Compound & Space group & Method & Remark & Mixing enthalpy with respect to P2/m La$_{4}$SbTe$_{2}$Se and P2/m La$_{4}$SbTe$_{2}$S [meV per atom] \\
\hline
La$_{8}$Sb$_{2}$Te$_{4}$SeS & C2/m, monoclinic & SOGGA & doubtful: it includes the strain energy of another functional's geometry & 0.442 \\